Ag2TeSe3 in Cc | r2SCAN+rVV10 | first-neighbor distance r(Te–Se) 2.66 angstrom | first-neighbor distance r(Ag–Se) 2.70 angstrom
monoclinic FeRbBr3 in C2/c | hybrid DFT (HSE06) | size of the largest magnetic moment inside any iron atomic sphere 3.62 μ_B [experiment: FeRbBr3 (P63cm): ordered moment = 2 μB (powder, for Fe, 4.5 K, collinear model, one-third of Fe moments zero, neutron diffraction)]